DFT results

inward diffusion of S at the Al/Ru-terminated RuAl(110) surface, 1.3 S atoms/nm², from its most stable site up to 2.15 Å deep to that 2.15 to 4.3 Å deep by rev-vdW-DF2 (remark: not checked against measurements; metastable, as a structure with a displaced host atom lies over 1 eV lower; the saddle leads to a state with a displaced host atom; not the effective barrier, as the route passes a lower minimum that would trap the atom) → energy of the saddle point relative to the starting site (without zero-point energy) 0.07 eV